Simulation summary

| compound | functional | remark | static dielectric constant |
|---|---|---|---|
| tin silicon indium oxide glass (Si/(Sn+Si+In) = 0.27, In/(Sn+Si+In) = 0.12) | r2SCAN | a learned potential made the glass | 11.489 |
| Si:H glass (27 at.% H, 1.914 g/cm3) | r2SCAN | a learned potential made the glass | 9.887 |
| tin zinc gallium zirconium oxide glass (Zn/(Sn+Zn+Ga+Zr) = 0.21, Ga/(Sn+Zn+Ga+Zr) = 0.2, Zr/(Sn+Zn+Ga+Zr) = 0.14) | r2SCAN | a learned potential made the glass | 15.222 |
| tin hafnium gallium oxide glass (Hf/(Sn+Hf+Ga) = 0.24, Ga/(Sn+Hf+Ga) = 0.16) | r2SCAN | a learned potential made the glass | 14.590 |
| indium gallium zinc silicon oxide glass (Ga/(In+Ga+Zn+Si) = 0.17, Zn/(In+Ga+Zn+Si) = 0.17, Si/(In+Ga+Zn+Si) = 0.11) | r2SCAN | a learned potential made the glass | 13.619 |
| Se-As-Ge glass (19 at.% As and 6 at.% Ge, balance Se) | r2SCAN | a learned potential made the glass | 9.940 |
| SiC0.37 glass (2.174 g/cm3) | r2SCAN | a learned potential made the glass | 16.142 |
| hafnium scandium aluminum oxide glass (Sc/(Hf+Sc+Al) = 0.24, Al/(Hf+Sc+Al) = 0.14) | r2SCAN | a learned potential made the glass | 17.699 |
| IGZO glass (In:Zn:Ga = 71:18:11) | r2SCAN | a learned potential made the glass | 15.335 |
| silicon germanium aluminum oxide glass (Si0.87Ge0.07Al0.06O1.97) | r2SCAN | a learned potential made the glass | 3.770 |
| amorphous Zr36Hf33Ta31 oxide | r2SCAN | a learned potential made the glass | 19.128 |
| hafnium scandium lanthanum oxide glass (Sc/(Hf+Sc+La) = 0.32, La/(Hf+Sc+La) = 0.17) | r2SCAN | a learned potential made the glass | 20.859 |
| amorphous Ga47In31Zn22 oxide | r2SCAN | a learned potential made the glass | 13.115 |
| silicon sodium aluminum oxide glass (Na/(Si+Na+Al) = 0.26, Al/(Si+Na+Al) = 0.21) | r2SCAN | a learned potential made the glass | 5.586 |
| tantalum hafnium oxide glass (Hf/(Ta+Hf) = 0.46) | r2SCAN | a learned potential made the glass | 18.828 |
| aluminum zirconium hafnium oxide glass (Zr/(Al+Zr+Hf) = 0.19, Hf/(Al+Zr+Hf) = 0.11) | r2SCAN | a learned potential made the glass | 13.157 |
| Te-Ge-S glass (26 at.% Ge and 8 at.% S, balance Te) | r2SCAN | a learned potential made the glass | 22.824 |
| silicon aluminum phosphorus oxide glass (Al/(Si+Al+P) = 0.28, P/(Si+Al+P) = 0.18) | r2SCAN | a learned potential made the glass | 4.206 |
| hafnium tantalum silicon oxide glass (Ta/(Hf+Ta+Si) = 0.21, Si/(Hf+Ta+Si) = 0.13) | r2SCAN | a learned potential made the glass | 15.944 |
| Ge-Te-Se glass (39 at.% Te and 11 at.% Se, balance Ge) | r2SCAN | a learned potential made the glass | 29.272 |
| zinc hafnium tin gallium oxide glass (Hf/(Zn+Hf+Sn+Ga) = 0.26, Sn/(Zn+Hf+Sn+Ga) = 0.16, Ga/(Zn+Hf+Sn+Ga) = 0.1) | r2SCAN | a learned potential made the glass | 15.382 |
| SiBAlON glass (14.4 at.% Si, 13.9 at.% B, 12.7 at.% Al, 39.5 at.% O and 19.5 at.% N) | r2SCAN | a learned potential made the glass | 6.397 |
| Sb-Te-S glass (29 at.% Te and 24 at.% S, balance Sb) | r2SCAN | a learned potential made the glass | 39.571 |
| AlSiON glass (20.3 at.% Al, 18 at.% Si, 52.5 at.% O and 9.3 at.% N) | r2SCAN | a learned potential made the glass | 7.010 |